DFT results

| Compound | Symmetry | Theory | Remark | Result | measured |
|---|---|---|---|---|---|
| β-brass (CuZn) | - | PBEsol | doubtful | isotropic shear modulus μ (Hill approximation) 38.06 GPa; Young's modulus (Voigt–Reuss–Hill average) 104.7 GPa; elastic stiffness coefficient c11 147.0 GPa; Poisson's ratio (Voigt–Reuss–Hill average) 0.375 | shear modulus = 36.9 GPa (298 K, Hill average of single-crystal elastic constants, ultrasonic), C11 = 129.1 GPa (single crystal), Poisson's ratio = 0.356 (298 K, adiabatic, Hill average of single-crystal elastic constants, ultrasonic); CuZn (bcc): Young's modulus = 98.067 GPa (polycrystal) |
| MnCrGa₂ | Fm3̄m, cubic | MACE-MPA-0 (machine-learned potential) | - | isotropic shear modulus μ (Hill approximation) 24.47 GPa; Young's modulus (Voigt–Reuss–Hill average) 67.42 GPa; elastic stiffness coefficient c11 96.85 GPa; elastic stiffness coefficient c12 89.39 GPa; elastic stiffness coefficient c44 64.78 GPa; Poisson's ratio (Voigt–Reuss–Hill average) 0.378 | - |
| MgSn₅O₆ | Cm, monoclinic | MACE-MPA-0+D3(BJ) (machine-learned potential) | - | isotropic shear modulus μ (Hill approximation) 16.24 GPa; Young's modulus (Voigt–Reuss–Hill average) 43.85 GPa; Poisson's ratio (Voigt–Reuss–Hill average) 0.350; polycrystalline P-wave velocity 3.572 km/s; aggregate shear-wave velocity VS 1.716 km/s; elastic Debye temperature θD 219.5 K | - |
| HInO2 | Pa-3 | PBEsol | - | isotropic shear modulus μ (Hill approximation) 75.70 GPa; Young's modulus (Voigt–Reuss–Hill average) 197.4 GPa; elastic stiffness coefficient c11 275.9 GPa; elastic stiffness coefficient c12 113.9 GPa; elastic stiffness coefficient c44 72.38 GPa | - |
| Al2PAs | P3m1 | LDA | - | isotropic shear modulus μ (Hill approximation) 44.13 GPa; Young's modulus (Voigt–Reuss–Hill average) 112.3 GPa; elastic stiffness coefficient c11 150.0 GPa; elastic stiffness coefficient c12 53.33 GPa; elastic stiffness coefficient c13 43.94 GPa | - |
| PdCo2Si3 | P4mm | SevenNet-l3i5 (machine-learned potential) | doubtful: it relaxed to a cell whose proportions differ from the given one's by over 8% | isotropic shear modulus μ (Hill approximation) 56.47 GPa; Young's modulus (Voigt–Reuss–Hill average) 153.6 GPa; elastic stiffness coefficient c11 202.9 GPa; elastic stiffness coefficient c12 171.6 GPa; elastic stiffness coefficient c13 154.8 GPa; elastic stiffness coefficient c33 289.9 GPa | - |
| Mg₂Ni₃Ga | R3̄m, rhombohedral | SevenNet-l3i5 (machine-learned potential) | - | isotropic shear modulus μ (Hill approximation) 43.42 GPa; Young's modulus (Voigt–Reuss–Hill average) 115.5 GPa; elastic stiffness coefficient c11 172.1 GPa; elastic stiffness coefficient c12 78.55 GPa; elastic stiffness coefficient c13 82.86 GPa; elastic stiffness coefficient c33 190.6 GPa | - |
| HfZr₂CN₂ | P3m1, trigonal | PET-OMAD-S (machine-learned potential) | - | isotropic shear modulus μ (Hill approximation) 147.7 GPa; Young's modulus (Voigt–Reuss–Hill average) 365.9 GPa; elastic stiffness coefficient c11 422.5 GPa; elastic stiffness coefficient c12 127.4 GPa; elastic stiffness coefficient c13 153.9 GPa; elastic stiffness coefficient c33 386.6 GPa | - |